Calculated properties

Ba2Pd4InSn3 (C222), Au substituting for Pd (site 2 of 3), 1 in 12 by r2SCAN -> substitution energy 0.29 eV